- initially bare Ge(100), with buckled dimers (p(2×2)), after adsorbing 6.3 S per nm², reaction H2S(g) → S(surface) + H2(g), 1.28 nm² cell: RPA@PBEsol//r2SCAN+rVV10 (remark: r2SCAN+rVV10 missed its lab check on metals; a rebuilt layer, which a real surface needn't reach) mean energy of reaction for building up this coverage from zero -0.96 eV
- initially bare NbN(100), after adsorbing 2.6 H per nm², reaction H(g) → H(surface), 0.78 nm² cell: r2SCAN+rVV10 (remark: not checked against measurements) mean energy of reaction for building up this coverage from zero -2.38 eV
- pristine rutile GeO₂(110) after adsorption of 1.9 HF/nm², reaction HF(g) → HF(surface, split or whole), 1.07 nm² cell: rev-vdW-DF2//r2SCAN+rVV10 (remark: not checked against measurements; sensitive to the slab's thickness) mean energy of reaction for building up this coverage from zero -1.59 eV, average reaction energy from 0.9 per nm² to this coverage -1.58 eV
- initially unpassivated ZrN(100) with hydrogen adsorbed to an areal density of 2.4 atoms/nm², reaction H(g) → H(surface), 0.84 nm² cell: rev-vdW-DF2//r2SCAN+rVV10 (remark: not checked against measurements) mean energy of reaction for building up this coverage from zero -2.47 eV
- Ru(101̄0) slab, initially bare, with N surface coverage of 6.5 atoms per square nanometre, reaction N(g) → N(surface), 0.92 nm² cell: RPBE//r2SCAN+rVV10 (remark: r2SCAN+rVV10 missed its lab check; r2SCAN+rVV10's magnetism here may be an artefact) mean energy of reaction for building up this coverage from zero -5.29 eV
- initially bare InP(110), after adsorbing 8.2 Br per nm², reaction 1/2 Br2(g) → Br(surface), 1.47 nm² cell: rev-vdW-DF2//r2SCAN+rVV10 (remark: r2SCAN+rVV10 missed its lab check on metals; a rebuilt layer, which a real surface needn't reach) mean energy of reaction for building up this coverage from zero -1.42 eV, average reaction energy from 5.4 per nm² to this coverage -1.10 eV
- SrO-terminated tetragonal SrTiO₃(001), initially clean, with 7.4 HCl nm⁻² adsorbed, reaction HCl(g) → HCl(surface, split or whole), 1.21 nm² cell: r2SCAN+rVV10 (remark: not checked against measurements; a rebuilt layer, which a real surface needn't reach) mean energy of reaction for building up this coverage from zero -1.94 eV, average reaction energy from 5.0 per nm² to this coverage -1.41 eV
- HF-modified α-MoO₃(010) (7.0 molecules/nm² adsorbed on the bare surface), reaction HF(g) → HF(surface, split or whole), 1.29 nm² cell: r2SCAN+rVV10 (remark: not checked against measurements; a rebuilt layer, which a real surface needn't reach; the slab may be too thin) mean energy of reaction for building up this coverage from zero -0.59 eV, average reaction energy from 5.4 per nm² to this coverage -0.58 eV
- hydroxylated monoclinic ZrO2(001), with 7.5 bridging OH per nm², after replacing 5.6 OH per nm² by Cl, reaction OH(surface) + 1/2 Cl2(g) → Cl(surface) + 1/2 O2(g) + 1/2 H2(g), 1.07 nm² cell: rev-vdW-DF2//r2SCAN+rVV10 (remark: not checked against measurements) mean energy of reaction for building up this coverage from zero 1.61 eV
- GaN(0001) at θ(F) = 0.75 ML with respect to top-layer Ga, with 3.8 × 10¹⁴ HF cm⁻² adsorbed, reaction HF(g) → HF(surface, split or whole), 1.05 nm² cell: RPBE//r2SCAN+rVV10 (remark: not checked against measurements; a rebuilt layer, which a real surface needn't reach; the polar slab has an unscreened field) mean energy of reaction for building up this coverage from zero -0.91 eV, average reaction energy from 1.9 per nm² to this coverage -0.91 eV
- initially bare MgO(100) with 0.7 × 10¹⁴ O cm⁻² replaced by S, reaction O(surface) + 1/2 S2(g) → S(surface) + 1/2 O2(g), 1.41 nm² cell: HSE06//r2SCAN+rVV10 (remark: not checked against measurements) mean energy of reaction for building up this coverage from zero 1.70 eV
- clean CoSi₂(111) (Si-Co-Si trilayer at the surface) after uptake of 0.9 S/nm², reaction H2S(g) → S(surface) + H2(g), 1.10 nm² cell: rev-vdW-DF2//r2SCAN+rVV10 (remark: not checked against measurements) mean energy of reaction for building up this coverage from zero -1.12 eV